Calculated properties

cubic BeCu [Pm-3m], (110)-oriented surface, 9.4 Å thick film / TM / workfunction: 5.21 eV
tetragonal Pd12Sn3W [P4/mmm], neutral vacancy on the Pd sublattice (site 3 of 5), 32-atom cell, chemical potentials of the pure elements / MACE-MPA-0 (machine-learned potential) / E_form: 1.19 eV
monoclinic AlGaS2Se [Cm], Cd at the Al position, 1 out of 6 / HSE06 hybrid DFT / computed width of the largest electronic gap close to E_F: 1.957 eV / computed highest occupied to lowest unoccupied eigenvalue gap: 0.717 eV / net spin magnetic moment per cell: 1 μB / maximum atom-resolved spin moment: 0.494 μB
triclinic Br2Nb6Pd3S16 [P1], dopants far apart / HSE06+D3(BJ) / mean density of states in a window of roughly ±0.4 eV centred on E_F: 0.171 states/eV per atom